First-principles data

[r2SCAN+U+rVV10] Cs3CoBr5 in I4/mcm: elastic constant (C11) = 21.6 GPa, elastic constant (C12) = 8.2 GPa, elastic constant (C13) = 12.0 GPa, elastic constant (C33) = 23.1 GPa, elastic constant (C44) = 12.2 GPa, elastic constant (C66) = 9.1 GPa
[r2SCAN+U] Mn3V2O8 in Cmce: elastic constant (C44) = 46.4 GPa, elastic constant (C55) = 56.7 GPa, elastic constant (C66) = 46.4 GPa
[r2SCAN+rVV10] Ba2Zn2Bi3 in Cmcm: elastic constant (C11) = 68.5 GPa, elastic constant (C12) = 28.3 GPa, elastic constant (C13) = 22.6 GPa, elastic constant (C22) = 53.3 GPa, elastic constant (C23) = 25.2 GPa, elastic constant (C33) = 58.4 GPa
[r2SCAN] CaLaAuSn in F-43m: elastic constant (C11) = 93.3 GPa, elastic constant (C12) = 36.9 GPa, elastic constant (C44) = 21.9 GPa
[r2SCAN] Hf4GeN2 in Cmcm: elastic constant (C44) = 65.3 GPa, elastic constant (C55) = 131 GPa, elastic constant (C66) = 149 GPa
[r2SCAN] Y6SeS5 in C2/m: elastic constant (C11) = 153 GPa, elastic constant (C12) = 54.5 GPa, elastic constant (C13) = 74.8 GPa, elastic constant (C22) = 154 GPa, elastic constant (C23) = 74.1 GPa, elastic constant (C33) = 130 GPa
[r2SCAN+U] Sr2CoPdO6 in P-1: elastic constant (C45) = -1.0 GPa, elastic constant (C46) = 8.6 GPa, elastic constant (C56) = 3.1 GPa
[r2SCAN] Sr4AgSn3 in Pmm2: elastic constant (C11) = 49.1 GPa, elastic constant (C12) = 20.9 GPa, elastic constant (C13) = 26.8 GPa, elastic constant (C22) = 60.1 GPa, elastic constant (C23) = 17.6 GPa, elastic constant (C33) = 56.6 GPa
[r2SCAN] Sc3CoAg2 in Cmmm: elastic constant (C44) = 46.7 GPa, elastic constant (C55) = 45.7 GPa, elastic constant (C66) = 29.5 GPa
[r2SCAN] Sc3SiN in Pm-3m: elastic constant (C11) = 267 GPa, elastic constant (C12) = 54.2 GPa, elastic constant (C44) = 83.1 GPa
[r2SCAN+rVV10] CsK3ZnSb2 in P63/mmc: elastic constant (C11) = 26.6 GPa, elastic constant (C12) = 16.0 GPa, elastic constant (C13) = 2.7 GPa, elastic constant (C33) = 37.8 GPa, elastic constant (C44) = 3.5 GPa
[r2SCAN+rVV10] K2Cu5Te5 in Cmcm: elastic constant (C44) = 9.6 GPa, elastic constant (C55) = 9.8 GPa, elastic constant (C66) = 14.8 GPa